First-principles data

## BiSbTeSe2, 2D slab
PBE+D3(BJ) results
remark: doubtful
CBM depth below vacuum: 4.61 eV

## KHS (P21/m), (010) surface, 9.7 Å film
HSE06 results
CBM depth below vacuum: 1.48 eV